Calculated properties

| crystal | symmetry | functional | formation energy per atom [eV atom⁻¹] |
|---|---|---|---|
| Ni5O6 | C2/m | r2SCAN meta-GGA | -1.1 |